First-principles data

bare Ru(0001) slab, surface Ru atom (bonded to 9 Ru, and to Hf of the adsorbate; level with the adsorbate-free surface's top heavy atom; one of 2 alike) beside reacted HfCp2Cl2 (split into C10H10ClHf (on Ru) and Cl (on Ru)), θ = 0.99 nm⁻²
functional: r²SCAN+rVV10
remark: other products may be lower
smallest bond length d(Ru–Ru): 2.56 Å
Ru-Ru bond length (max): 2.75 Å
surface–adsorbate Ru–Hf bond length: 2.66 Å